First-principles data

Formula	Case	Method	Remark	Result
bare Cu(111) slab	reaction C4H11O3Si* + H2 → Si(nBu)(OH)3 + H* at a full inhibitor layer of butyltrihydroxysilane (bound by Si(nBu)(OH)3 → SiC4H11O3* + ½ H2; 5.4 per nm²), 1.48 nm² cell, gas at 10 Pa	transition-state theory on optB88-vdW//r2SCAN+rVV10	r2SCAN+rVV10 missed its lab check on layers' densities and losses; may be too slow, as its settled product isn't used; the reference surface relaxed to a lower form; the saddle may be that of another motion; the top comes before the co-reactant splits	log10 of the reverse rate constant in s⁻¹ (250 °C) 6.1; log10 of the reaction probability per collision (250 °C) -15.4
amorphous HfO2 with 6.7 OH/nm²	reaction [C6H6N]* + InMe3 → Me* + [C6H6N]InMe2 (InMe3 = trimethylindium) at a full inhibitor layer of aniline (bound by aniline + OH* → C6H6N* + H2O; 4.2 per nm²), 1.19 nm² cell	r2SCAN+rVV10	one patch of a glass that a learned potential made	Bader charge of the reacting Hf atom at the transition state 2.62 e; Bader charge of the reacting N atom at the transition state -1.28 e; Bader charge of the reacting In atom at the transition state 1.35 e; Bader charge of the reacting C atom at the transition state -0.45 e
bare W(110) slab	reaction Zr(NMe2)4 → C8H23N4Zr* + H* (by C-H scission; Zr(NMe2)4 = tetrakis(dimethylamido)zirconium) at a full inhibitor layer of aniline (bound by aniline → C6H6N* + ½ H2; 2.7 per nm²), less one molecule per cell,, 1.48 nm² cell	rev-vdW-DF2//r2SCAN+rVV10	not checked against measurements	transition-state energy (relative to the separated reactants) -0.22 eV; shift of the transition-state energy by the inhibitor (inhibited less uninhibited surface, each at its best site) 2.99 eV; reaction energy (from the separated reactants to the adsorbed products) -1.37 eV
bare Pt(111) slab	reaction C4H9S* → C4H8 + SH* at a full inhibitor layer of butanethiol (bound by BuSH → C4H9S* + ½ H2; 5.4 per nm²), 1.67 nm² cell	optB88-vdW//r2SCAN+rVV10	r2SCAN+rVV10 missed its lab check on layers' densities and losses; a higher saddle may lie on the way; the reference surface relaxed to a lower form	activation barrier 1.65 eV
bare TiN(100) surface	MoO2Cl2 adsorbed on a full inhibitor layer of butylamine (bound by BuNH2 → C4H10N* + ½ H2; 5.6 per nm²), less one molecule per cell,, 1.78 nm² cell	r2SCAN+rVV10	not checked against measurements	molecular adsorption energy (negative if bound) -4.92 eV
non-crystalline Al2O3 with an areal fluorine density of 7.2 atoms nm⁻²	reaction [C6H7N]* + MoCl5 → [C6H7N]·MoCl5 at a full inhibitor layer of aniline (bound by aniline → aniline*; 0.9 per nm²), 1.11 nm² cell	rev-vdW-DF2//r2SCAN+rVV10	not checked against measurements; one patch of a glass that a learned potential made; the slab has a lower form	transition-state energy (relative to the separated reactants) 0.32 eV; activation barrier (from the adsorbed state) 1.12 eV; reaction energy (from the separated reactants to the adsorbed products) -0.40 eV; reaction energy (from the separated reactants to the separated products) 0.93 eV
amorphous RuO2 film on Ru(0001) bearing 3.8 OH/nm² (model of the native oxide on Ru)	reaction C5H7O2* + H2 → Hacac + H* at a full inhibitor layer of acetylacetone (enol) (bound by Hacac + OH* → C5H7O2* + H2O; 2.5 per nm²), 1.57 nm² cell	RPBE//r2SCAN+rVV10	r2SCAN+rVV10 missed its lab check on layers' densities and losses; its electronic state is in doubt; one patch of a glass that a learned potential made	activation barrier (from the adsorbed state) 1.14 eV; transition-state energy (relative to the separated reactants) 1.22 eV; reaction energy (from the separated reactants to the adsorbed products) 0.26 eV; reaction energy (from the separated reactants to the separated products) 0.00 eV; reaction energy (from the separated reactants to the separated products, with the surface annealed) -0.43 eV; desorption energy of the gaseous product -0.26 eV
NH2/NH-terminated amorphous Si3N4 (4.3 NH2/nm², 4.3 NH/nm²)	reaction N-H* + HfCp(NMe2)3 → N-Hf(C5H5)(NMe2)2* + HNMe2 (HfCp(NMe2)3 = (cyclopentadienyl)tris(dimethylamido)hafnium), 1.16 nm² cell	r2SCAN+rVV10	not checked against measurements; its edge-sharing tetrahedra may be unusually reactive; one patch of a glass that a learned potential made; the slab has a lower form	reaction energy (from the separated reactants to the adsorbed products) -0.99 eV; reaction energy (from the separated reactants to the separated products) -0.83 eV; desorption energy of the gaseous product 0.16 eV
bare Ru(0001) slab	reaction CH3O3S* + H2O → MeSO3H + OH* at a full inhibitor layer of methanesulfonic acid (bound by MeSO3H → CH3SO3* + ½ H2; 5.7 per nm²), 1.57 nm² cell	r2SCAN+rVV10	this method missed its lab check on layers' densities and losses; the reference surface relaxed to a lower form; the top comes before the co-reactant splits	activation barrier (from the adsorbed state) 2.32 eV; transition-state energy (relative to the separated reactants) 1.80 eV
Si(100)-(2×1) with one Si–OH and one Si–H per dimer and all Si–OH sites along the same edge of the row	reaction O-[C3H9Si]* + Hf(NMe2)4 → O-Hf(NMe2)3* + [C3H9Si]NMe2 (Hf(NMe2)4 = tetrakis(dimethylamido)hafnium) at a full inhibitor layer of (dimethylamino)trimethylsilane (bound by SiMe3(NMe2) + H* → SiC3H9* + C2H7N; 3.4 per nm²), 1.18 nm² cell, gas at 10 Pa	transition-state theory on optB88-vdW//r2SCAN+rVV10	not checked against measurements; from a constrained structure, not a true saddle; with estimated vibrations	Arrhenius activation energy of the reaction from the adsorbed state (250 °C) 4.50 eV; log10 of the rate constant of the reaction from the adsorbed state in s⁻¹ (250 °C) -33.4; log10 of the reaction probability per collision (250 °C) -45.9
clean CoSi2(111) terminated by a Si-Co-Si trilayer	reaction C5H14NSi* → CH3* + C4H11NSi* at a full inhibitor layer of (dimethylamino)trimethylsilane (bound by SiMe3(NMe2) → SiC5H14N* + H*; 2.7 per nm²), 1.10 nm² cell	r2SCAN+rVV10	-	Si-C distance at the transition state (a bond that the reaction breaks) 2.13 Å; lower bound on the transition state's imaginary frequency 255 cm-1; zero-point correction to the activation barrier -0.05 eV
amorphous SiO2 after drying, with exposed, strained Si and a free OH coverage of 1.4 per nm²	reaction [C6H5N]H* + Ru(EtCp)2 → [C6H5N]Ru(EtCp)* + EtCpH (Ru(EtCp)2 = bis(ethylcyclopentadienyl)ruthenium) at a full inhibitor layer of aniline (bound by aniline → C6H6N* + H*; 1.4 per nm²), 1.45 nm² cell, gas at 10 Pa	transition-state theory on HSE06-D3(BJ)//r2SCAN+rVV10	not checked against measurements; one patch of a glass that a learned potential made; the slab has a lower form; with estimated vibrations	log10 of the net rate per site in s⁻¹, ignoring competing reactions (150 °C) -29.1; log10 of the net rate per site in s⁻¹, ignoring competing reactions (250 °C) -24.2; log10 of the net rate per site in s⁻¹, ignoring competing reactions (350 °C) -20.8
bare tetragonal W2N(001) in the β-Mo2N structure	tricarbonyl(trimethylenemethane)ruthenium adsorbed, 1.46 nm² cell	transition-state theory on rev-vdW-DF2//r2SCAN+rVV10	not checked against measurements; its electronic state is in doubt; the adsorbed molecule has a nearly broken bond; the slab has a lower form	Arrhenius activation energy of molecular desorption (250 °C) 4.42 eV; log10 of the rate constant of molecular desorption in s⁻¹ (150 °C) -31.8; log10 of the rate constant of molecular desorption in s⁻¹ (250 °C) -21.7; log10 of the rate constant of molecular desorption in s⁻¹ (350 °C) -14.9; log10 of the rate constant of molecular desorption in s⁻¹ (450 °C) -10.0
a-MoO3 with 4.1 OH/nm² (Mo native oxide model)	reaction Ru(EtCp)2 → C14H17Ru* + H* (by C-H scission; Ru(EtCp)2 = bis(ethylcyclopentadienyl)ruthenium) at a full inhibitor layer of aniline (bound by aniline + OH* → C6H6N* + H2O; 2.7 per nm²), less one molecule per cell,, 1.46 nm² cell	rev-vdW-DF2//r2SCAN+rVV10	not checked against measurements; from a constrained structure, not a true saddle; its electronic state is in doubt; one patch of a glass that a learned potential made	transition-state energy (relative to the separated reactants) 0.41 eV; activation barrier (from the adsorbed state) 1.25 eV; shift of the transition-state energy by the inhibitor (inhibited less uninhibited surface, each at its best site) 0.15 eV
amorphous WO3 with 4.1 OH per nm² (a model of tungsten's native oxide), carrying the product of O-H* + Ru(C6H6)(chd) → O-Ru(C6H6)(chd·H)*	reaction Ru(C6H6)(chd·H)* + H2 → Ru(chd·H)(H2)* + C6H6 (with the co-reactant's H-H bond parted), 1.46 nm² cell	r2SCAN+rVV10	an unconfirmed saddle; one patch of a glass that a learned potential made	Bader charge of the reacting Ru atom at the transition state 0.91 e
amorphous InGaZnO4 with 6.9 OH per nm²	bis(ethylbenzene)molybdenum adsorbed, 1.16 nm² cell	optB88-vdW//r2SCAN+rVV10	not checked against measurements; an electron probably moves on adsorption; one patch of a glass that a learned potential made; the slab has a lower form	molecular adsorption energy (negative if bound) -1.60 eV